First-principles data

We ran r2SCAN+rVV10 on C6H8N2O2 (P21/c) (at 8 GPa) and found that its electron effective mass m* is 2.02 m0.
We ran N12 on tetragonal BrCs₂F₂I₃ (I4mm) and found that its calculated band gap Eg is 1.57 eV.
We ran vdW-DF3-opt2 on orthorhombic ordered Mg₀.₂Zn₀.₈S₀.₈Se₀.₂ (Imm2) and found that its calculated min. direct gap is 1.886 eV.
When tetragonal In₃MnNi₂ (P4/mmm) is calculated with PET-OMat-S (machine-learned potential), the cell volume per atom is 16.3 Å3/atom.
We ran LDA on tetragonal ordered Al₂Sn₀.₅Si₀.₅S (I4̄) and found that its calculated min. direct gap is 1.200 eV.
When trigonal ordered Ga₀.₅Al₀.₅P₀.₅As₀.₅ (P3m1) is calculated with PBEsol, the electron effective mass m* is 0.10 m0.
When tetragonal Al₂Co₃Ga (I4/mmm) (I4/mmm order with 67% unlike pairs) is calculated with SevenNet-0 (machine-learned potential), the B0 is 188 GPa.
When AgCo4MnSe8 (F-43m) is calculated with HSE06 (remark: doubtful: it includes the strain energy of another functional's geometry), the formation energy from the elements is -0.46 eV/atom.